γ-TiAl (No. 123), Ba atom occupying a Ti lattice site (Ba_Ti), 1 in 16
functional: HSE06
electronic DOS in a window of about ±0.4 eV centered on the Fermi energy: 0.601 states/eV per atom